## SrCaSeS (R3m)
r2SCAN+rVV10 results
rms displacement at 298 K (Sr, c): 0.092 Å
rms displacement at 298 K (Sr, perpendicular to c): 0.090 Å
rms displacement at 298 K (Ca, c): 0.092 Å
rms displacement at 298 K (Ca, perpendicular to c): 0.095 Å
rms displacement at 298 K (Se, c): 0.089 Å
rms displacement at 298 K (Se, perpendicular to c): 0.090 Å

## AgMgCrF6 (P-31c)
r2SCAN+U results
rms displacement at 298 K (F, c): 0.142 Å
rms displacement at 298 K (F, perpendicular to c): 0.122 Å

## LuAP (lutetium orthoaluminate)
r2SCAN results
rms displacement at 298 K (Lu, a): 0.056 Å
rms displacement at 298 K (Lu, b): 0.060 Å
rms displacement at 298 K (Lu, c): 0.060 Å
rms displacement at 298 K (Al, a): 0.057 Å
rms displacement at 298 K (Al, b): 0.054 Å
rms displacement at 298 K (Al, c): 0.056 Å

## CuPtO₂ (Pmna)
r2SCAN results
rms displacement at 298 K (Cu, a): 0.064 Å
rms displacement at 298 K (Cu, b): 0.084 Å
rms displacement at 298 K (Cu, c): 0.084 Å
rms displacement at 298 K (Pt, a): 0.055 Å
rms displacement at 298 K (Pt, b): 0.065 Å
rms displacement at 298 K (Pt, c): 0.063 Å

## CaSO3 (P21/c)
r2SCAN results
rms displacement at 298 K (O, a): 0.112 Å
rms displacement at 298 K (O, b): 0.097 Å
rms displacement at 298 K (O, c): 0.103 Å

## Al7BN8 (Cm)
r2SCAN results
rms displacement at 298 K (N, a): 0.058 Å
rms displacement at 298 K (N, b): 0.058 Å
rms displacement at 298 K (N, c): 0.058 Å

## CrGeVO₆ (P4₂nm)
r2SCAN+U results
rms displacement at 298 K (Cr, c): 0.049 Å
rms displacement at 298 K (Cr, perpendicular to c): 0.056 Å
rms displacement at 298 K (Ge, c): 0.050 Å
rms displacement at 298 K (Ge, perpendicular to c): 0.063 Å
rms displacement at 298 K (V, c): 0.052 Å
rms displacement at 298 K (V, perpendicular to c): 0.066 Å

## Mn₆Si₂B (P6̄2m)
r2SCAN results
rms displacement at 298 K (Mn, c): 0.067 Å
rms displacement at 298 K (Mn, perpendicular to c): 0.063 Å
rms displacement at 298 K (Si, c): 0.081 Å
rms displacement at 298 K (Si, perpendicular to c): 0.064 Å
rms displacement at 298 K (B, c): 0.066 Å
rms displacement at 298 K (B, perpendicular to c): 0.089 Å

## CuMnGeS4 (Imma)
r2SCAN results
rms displacement at 298 K (Cu, a): 0.109 Å
rms displacement at 298 K (Cu, b): 0.101 Å
rms displacement at 298 K (Cu, c): 0.103 Å
rms displacement at 298 K (Mn, a): 0.084 Å
rms displacement at 298 K (Mn, b): 0.088 Å
rms displacement at 298 K (Mn, c): 0.079 Å

## CrVO4-type VPO4 (Cmcm)
r2SCAN+U results
rms displacement at 298 K (V, a): 0.067 Å
rms displacement at 298 K (V, b): 0.062 Å
rms displacement at 298 K (V, c): 0.059 Å
rms displacement at 298 K (P, a): 0.056 Å
rms displacement at 298 K (P, b): 0.056 Å
rms displacement at 298 K (P, c): 0.066 Å

## BaP₄Te₂ (Pnma)
r2SCAN+rVV10 results
rms displacement at 298 K (Ba, a): 0.128 Å
rms displacement at 298 K (Ba, b): 0.114 Å
rms displacement at 298 K (Ba, c): 0.115 Å
rms displacement at 298 K (P, a): 0.102 Å
rms displacement at 298 K (P, b): 0.088 Å
rms displacement at 298 K (P, c): 0.110 Å

## TlBe₂(BO₃)F₂ (R32)
r2SCAN results
rms displacement at 298 K (Tl, c): 0.168 Å
rms displacement at 298 K (Tl, perpendicular to c): 0.148 Å
rms displacement at 298 K (Be, c): 0.133 Å
rms displacement at 298 K (Be, perpendicular to c): 0.078 Å
rms displacement at 298 K (B, c): 0.136 Å
rms displacement at 298 K (B, perpendicular to c): 0.063 Å

## AuAl₅Te₈ (P4̄2m)
r2SCAN+rVV10 results
rms displacement at 298 K (Au, c): 0.200 Å
rms displacement at 298 K (Au, perpendicular to c): 0.180 Å
rms displacement at 298 K (Al, c): 0.117 Å
rms displacement at 298 K (Al, perpendicular to c): 0.113 Å
rms displacement at 298 K (Te, c): 0.111 Å
rms displacement at 298 K (Te, perpendicular to c): 0.117 Å

## NbP₄O₁₂ (C2/c)
r2SCAN results
rms displacement at 298 K (Nb, a): 0.066 Å
rms displacement at 298 K (Nb, b): 0.073 Å
rms displacement at 298 K (Nb, c): 0.082 Å
rms displacement at 298 K (P, a): 0.082 Å
rms displacement at 298 K (P, b): 0.078 Å
rms displacement at 298 K (P, c): 0.094 Å

## KBOC (R3m)
r2SCAN results
rms displacement at 298 K (Cl, c): 0.169 Å
rms displacement at 298 K (Cl, perpendicular to c): 0.154 Å

## Zr₂FePtSb₂ (I4̄2d)
r2SCAN results
rms displacement at 298 K (Zr, c): 0.064 Å
rms displacement at 298 K (Zr, perpendicular to c): 0.064 Å
rms displacement at 298 K (Fe, c): 0.064 Å
rms displacement at 298 K (Fe, perpendicular to c): 0.065 Å
rms displacement at 298 K (Pt, c): 0.064 Å
rms displacement at 298 K (Pt, perpendicular to c): 0.063 Å

## Y₂Fe₂Si₂C (C2/m)
r2SCAN results
rms displacement at 298 K (Si, a): 0.075 Å
rms displacement at 298 K (Si, b): 0.064 Å
rms displacement at 298 K (Si, c): 0.071 Å
rms displacement at 298 K (C, a): 0.067 Å
rms displacement at 298 K (C, b): 0.073 Å
rms displacement at 298 K (C, c): 0.078 Å

## C₆H₆N₄S₂ (P2₁/c)
r2SCAN+rVV10 results
rms displacement at 298 K (C, a): 0.143 Å
rms displacement at 298 K (C, b): 0.143 Å
rms displacement at 298 K (C, c): 0.128 Å
rms displacement at 298 K (H, a): 0.240 Å
rms displacement at 298 K (H, b): 0.227 Å
rms displacement at 298 K (H, c): 0.203 Å

## octalithium stannate (R3̄)
r2SCAN results
rms displacement at 298 K (Li, c): 0.106 Å
rms displacement at 298 K (Li, perpendicular to c): 0.107 Å
rms displacement at 298 K (Sn, c): 0.057 Å
rms displacement at 298 K (Sn, perpendicular to c): 0.058 Å
rms displacement at 298 K (O, c): 0.079 Å
rms displacement at 298 K (O, perpendicular to c): 0.078 Å

## SrZnOTe (P6₃mc)
r2SCAN results
rms displacement at 298 K (Te, c): 0.098 Å
rms displacement at 298 K (Te, perpendicular to c): 0.100 Å

## LaBiSnO₆ (P3̄1c)
r2SCAN results
rms displacement at 298 K (O, c): 0.095 Å
rms displacement at 298 K (O, perpendicular to c): 0.090 Å

## MgTa2O6 (P42/mnm)
r2SCAN results
rms displacement at 298 K (Mg, c): 0.064 Å
rms displacement at 298 K (Mg, perpendicular to c): 0.078 Å
rms displacement at 298 K (Ta, c): 0.061 Å
rms displacement at 298 K (Ta, perpendicular to c): 0.084 Å
rms displacement at 298 K (O, c): 0.068 Å
rms displacement at 298 K (O, perpendicular to c): 0.076 Å

## primitive tetragonal YRh₄B₄
r2SCAN results
rms displacement at 298 K (Y, c): 0.066 Å
rms displacement at 298 K (Y, perpendicular to c): 0.078 Å
rms displacement at 298 K (Rh, c): 0.067 Å
rms displacement at 298 K (Rh, perpendicular to c): 0.067 Å
rms displacement at 298 K (B, c): 0.085 Å
rms displacement at 298 K (B, perpendicular to c): 0.082 Å

## GaCrTeO₆ (P4₂nm)
r2SCAN+U results
rms displacement at 298 K (Ga, c): 0.051 Å
rms displacement at 298 K (Ga, perpendicular to c): 0.061 Å
rms displacement at 298 K (Cr, c): 0.047 Å
rms displacement at 298 K (Cr, perpendicular to c): 0.054 Å
rms displacement at 298 K (Te, c): 0.042 Å
rms displacement at 298 K (Te, perpendicular to c): 0.048 Å